DFT results

With r²SCAN on r²SCAN+rVV10 geometries, we obtain for a surface Rh atom (bonded to 9 Rh, and to Cl of the adsorbate; level with the adsorbate-free surface's top heavy atom; one of 3 alike) beside reacted ClF3 (split into Cl (on Rh) and 3 × F (on Rh)) on pristine rhodium (111) substrate (adsorbed at an areal density of 1.01/nm²) (remark: other products may be lower) a ground-state Bader charge of Rh of 0.09 e, a Bader charge on Rh in the core-hole state, including the charge of the hole of -0.04 e and a spread of the Rh 3d5/2 initial-state shifts across like atoms (highest minus lowest) of 0.12 eV.